Simulation summary

Q: What does r2SCAN+SOC give for the (10-10) facet of PtAg5 (space group No. 189) (12.8 Å thin film) (remark: doubtful: it includes the strain energy of another functional's geometry)?
A: The surface formation energy is 1.08 J m⁻².

Q: What does DFT-LDA give for the (010) surface of CaAuZn2 (space group Cmcm) (9.9 Å film) (remark: doubtful: it includes the strain energy of another functional's geometry)?
A: The surface formation energy is 0.85 J m⁻².

Task: estimate the MACE-MPA-0 (machine-learned potential) result for the (11-20) facet of corundum-type gallia (10.0 Å thin film).
Answer: surface formation energy 1.32 J m⁻²

Q: What does r²SCAN give for the (11-20) facet of scandium monoselenide (space group No. 187) (5.4 Å thin film)?
A: The surface formation energy is 0.88 J m⁻².

Q: What does GGA-PBEsol give for the (101) facet of MoIr2 (space group No. 141) (7.6 Å thin film)?
A: The surface formation energy is 3.62 J m⁻².

Task: estimate the GGA-PBEsol result for the (001) surface of Ba3GeO (space group Pnma) (14.9 Å film).
Answer: surface formation energy 0.47 J m⁻²

Task: estimate the GGA-PBEsol result for the (010) facet of TlCdBr3 (space group No. 62) (6.1 Å thin film).
Answer: surface formation energy 0.19 J m⁻²

Q: What does r²SCAN give for the (110) surface of CoPS (space group P21/c) (11.3 Å film)?
A: The surface formation energy is 1.83 J m⁻².